Ti₈Al (I4/mmm, No. 139), (001)-oriented surface, 3.9 Å thick film | HSE03 | electronic DOS in a window of about ±0.2 eV centered on the Fermi energy: 0.946 states/eV per atom
MgLaCuZn (F4̄3m, No. 216), (110)-oriented surface, 7.3 Å thick film | HISS | electronic DOS in a window of about ±0.2 eV centered on the Fermi energy: 0.682 states/eV per atom
Au3Cu (I4/mmm), (100) surface, 4.0 Å film | HSE06 | electronic DOS in a window of about ±0.2 eV centered on the Fermi energy: 0.279 states/eV per atom
TaSSe (R3m, No. 160), two-dimensional (2D) nanosheet, number of layers: 2 | rev-vdW-DF2 | electronic DOS in a window of about ±0.2 eV centered on the Fermi energy: 0.806 states/eV per atom
Sc2Au2Zn3 (C2/m) | HSE06 | electronic DOS in a window of about ±0.2 eV centered on the Fermi energy: 0.396 states/eV per atom
CeAgCd2 (Fm-3m) | r²SCAN+SOC | electronic DOS in a window of about ±0.2 eV centered on the Fermi energy: 0.587 states/eV per atom | maximum local spin moment: 0.969 μ_B | largest single-atom μ_orb (magnitude): 0.189 μ_B
Hf₃Se₂ (I4/mmm, No. 139) | MS0 | electronic DOS in a window of about ±0.2 eV centered on the Fermi energy: 0.303 states/eV per atom
Co2NiAgAl4 (Cmmm) | PBEsol | electronic DOS in a window of about ±0.2 eV centered on the Fermi energy: 0.481 states/eV per atom | shear modulus (VRH average): 72.90 GPa | polycrystalline Young's modulus (Hill): 190.1 GPa | Hill-averaged Poisson ratio: 0.304 | vL (polycrystal): 6.303 km/s | S-wave velocity of the polycrystalline material: 3.347 km/s
La2Sc2Ge2N (I4/mmm), (100) surface, 10.9 Å film | HSE06 | electronic DOS in a window of about ±0.2 eV centered on the Fermi energy: 0.420 states/eV per atom
BaZrPd₂Sb₂ (P3̄m1, No. 164), (112̄0)-oriented surface, 9.1 Å thick film | LDA | electronic DOS in a window of about ±0.2 eV centered on the Fermi energy: 0.433 states/eV per atom
Zr3Ga3Al, (100) film, about 10 Å thick (on the ordered crystal's own axes), with In for the outermost Al | LDA | electronic DOS in a window of about ±0.2 eV centered on the Fermi energy: 0.475 states/eV per atom
Nb8Pd (Fmmm), (001) surface, 20.6 Å film | HSE06 | electronic DOS in a window of about ±0.2 eV centered on the Fermi energy: 0.825 states/eV per atom
Ni₂AuCuSn₄ (P3̄m1, No. 164), (101̄0)-oriented surface, 3.5 Å thick film | r2SCAN | electronic DOS in a window of about ±0.2 eV centered on the Fermi energy: 0.606 states/eV per atom
TiRhGe (P6₃/mmc, No. 194) | PBEsol | electronic DOS in a window of about ±0.2 eV centered on the Fermi energy: 0.628 states/eV per atom
Ti₂CoGa (P4/mmm, No. 123), (110)-oriented surface, 7.8 Å thick film | PBEsol | electronic DOS in a window of about ±0.2 eV centered on the Fermi energy: 1.042 states/eV per atom
Mn₂Fe₃Al₃ (Immm, No. 71), (010)-oriented surface, 9.9 Å thick film | PBEsol (remark: doubtful) | electronic DOS in a window of about ±0.2 eV centered on the Fermi energy: 0.895 states/eV per atom | spin polarisation in the vicinity of the Fermi level: -17.57 % | maximum local spin moment: 1.900 μ_B
Ni₅Ga₄Al (P4/mmm, No. 123), (110)-oriented surface, 8.2 Å thick film | HSE06 (remark: doubtful) | electronic DOS in a window of about ±0.2 eV centered on the Fermi energy: 0.395 states/eV per atom
Ba4TeI4 (C2/m), (001) surface, 10.3 Å film | r2SCAN | electronic DOS in a window of about ±0.2 eV centered on the Fermi energy: 0.440 states/eV per atom
Sr2Pt2InSn3 (Cm) | r2SCAN | electronic DOS in a window of about ±0.2 eV centered on the Fermi energy: 0.361 states/eV per atom
Nb₅Mo₄Al (P4/mmm, No. 123), (110)-oriented surface, 9.1 Å thick film | PBEsol | electronic DOS in a window of about ±0.2 eV centered on the Fermi energy: 0.873 states/eV per atom
PrRuGe (P4/nmm, No. 129), (100)-oriented surface, 4.2 Å thick film | BEEF-vdW | electronic DOS in a window of about ±0.2 eV centered on the Fermi energy: 2.296 states/eV per atom | spin polarisation in the vicinity of the Fermi level: 62.30 % | maximum local spin moment: 2.019 μ_B
Ag₃InGa₃ (P6₃/mmc, No. 194), (0001)-oriented surface, 9.5 Å thick film | SG4 (remark: doubtful) | electronic DOS in a window of about ±0.2 eV centered on the Fermi energy: 0.348 states/eV per atom
Ta2AuAl (P4mm), (110) surface, 6.0 Å film | TASK (remark: doubtful) | electronic DOS in a window of about ±0.2 eV centered on the Fermi energy: 0.511 states/eV per atom
HfZr₃CN₃ (P4mm, No. 99), (110)-oriented surface, 9.1 Å thick film | HISS | electronic DOS in a window of about ±0.2 eV centered on the Fermi energy: 0.202 states/eV per atom
TaVMoC₂ (R3m, No. 160), (112̄0)-oriented surface, 9.1 Å thick film | PBEsol | electronic DOS in a window of about ±0.2 eV centered on the Fermi energy: 0.690 states/eV per atom
TaW₄ (I4/m, No. 87) | LDA | electronic DOS in a window of about ±0.2 eV centered on the Fermi energy: 0.375 states/eV per atom
Ta₅W₆Mo (Immm, No. 71), (001)-oriented surface, 20.3 Å thick film | LDA | electronic DOS in a window of about ±0.2 eV centered on the Fermi energy: 0.656 states/eV per atom
RuPt₄Pd₃ (I4/mmm, No. 139), (100)-oriented surface, 7.7 Å thick film | HSE06 | electronic DOS in a window of about ±0.2 eV centered on the Fermi energy: 0.931 states/eV per atom
ScHfGe₄ (Amm2, No. 38) | r²SCAN-L | electronic DOS in a window of about ±0.2 eV centered on the Fermi energy: 0.293 states/eV per atom
NiI₃ (R3̄, No. 148), two-dimensional (2D) nanosheet, 1-layer | HSE06+D3(BJ) (remark: doubtful: the cells may differ in a second way, such as a distortion that only some of them made, so their differences needn't come from the stated change) | electronic DOS in a window of about ±0.2 eV centered on the Fermi energy: 0.481 states/eV per atom
TiNb₃C₂N₂ (I4/mmm, No. 139), (100)-oriented surface, 8.8 Å thick film | optB88-vdW | electronic DOS in a window of about ±0.2 eV centered on the Fermi energy: 0.520 states/eV per atom
TaNb₄Ga₃ (I4/mcm, No. 140), (101)-oriented surface, 6.8 Å thick film | r2SCAN (remark: doubtful: the average over energy may be far from the value at the Fermi level itself, and can even change the other way) | electronic DOS in a window of about ±0.2 eV centered on the Fermi energy: 0.806 states/eV per atom